Calculated properties

formula & symmetry & system & theory & remark & result \\
\hline
ordered Mg$_{0.25}$Cd$_{0.25}$Zn$_{0.25}$Hg$_{0.25}$Te & Pmm2, #25 & uniaxially strained by +1% along [010] & HSE06 & - & calculated energy band gap 1.49 eV \\
Sn2PtSe5S & Cm & - & r2SCAN+D3(BJ) & - & calculated lowest direct bandgap 1.150 eV \\
Pt$_6$Sr$_2$Si & C2/m, #12 & +3% [100] uniaxial strain, lateral dimensions fixed & PBEsol & - & DOS near E$_F$ (about ±0.2 eV) 0.342 states/eV per atom; strain-induced change in total energy 11.19 meV atom⁻¹; stress along the uniaxial loading direction (positive for tension) 6.352 GPa \\
BiLa$_4$Mg$_4$Sb$_3$O$_2$ & Amm2, #38 & - & r2SCAN & - & mean atomic volume 23.7 Å^3/atom \\
TaCr2InB4 & Pmmm & - & HSE06 & - & DOS near E$_F$ (about ±0.2 eV) 0.294 states/eV per atom \\
La2Co17 & R-3m & - & r2SCAN & doubtful: it includes the strain energy of another functional's geometry & formation enthalpy -0.01 eV per atom \\
SnHgCa & P6$_3$/mmc, #194 & - & HSE06 & doubtful: it relaxed to a cell whose proportions differ from the given one's by over 8% & DOS near E$_F$ (about ±0.2 eV) 0.165 states/eV per atom \\
SnV$_2$ & I4/mmm, #139 & biaxially strained by +1.5% in the (001) plane & mBEEF & - & DOS near E$_F$ (about ±0.2 eV) 0.602 states/eV per atom; Fermi velocity averaged over the Fermi surface 3.206 10⁵ m/s; strain-induced change in total energy 3.880 meV atom⁻¹; mean in-plane stress σ$_∥$ (positive = tensile) 3.065 GPa \\
gallium dibromide & C2/m, #12 & - & rev-vdW-DF2 & - & calculated energy band gap 2.13 eV \\
lead dioxide & I4$_1$/amd, #141 & biaxially strained by +3% in the (100) plane & r2SCAN & doubtful & DOS near E$_F$ (about ±0.2 eV) 0.620 states/eV per atom \\
Sc2Cu2GeSiSb2 & P-4m2 & - & PBEsol & without LO-TO splitting & highest-frequency Γ mode without LO–TO splitting 253 cm^-1 \\
MnCo2Ga3 & P4/mmm & - & PBEsol & - & C13 153.6 GPa; C33 190.7 GPa; C44 120.1 GPa; maximum atom-resolved spin moment 2.348 μ_B; Voigt-Reuss-Hill Poisson ratio ν$_{VRH}$ 0.305; v$_L$ (polycrystal) 5.616 km s⁻¹ \\
IrTi$_2$ & Fd$\bar{3}$m, #227 & - & r2SCAN & - & DOS near E$_F$ (about ±0.4 eV) 1.113 states/eV per atom \\
TlBa$_2$PCl$_2$ & P$\bar{6}$m2, #187 & - & r2SCAN & - & mean atomic volume 34.8 Å^3/atom \\
TaRuPb$_2$O$_6$ & P4/mmm, #123 & biaxially strained by -2% in the (110) plane & OFR2 & - & DOS near E$_F$ (about ±0.2 eV) 0.267 states/eV per atom; DOS spin polarization near E$_F$ -62.48 %; maximum atom-resolved spin moment 0.744 μ_B \\
MnAg$_2$MgO$_4$ & P2/m, #10 & - & r2SCAN & - & magnetic moment 0.38 Bohr magnetons per atom \\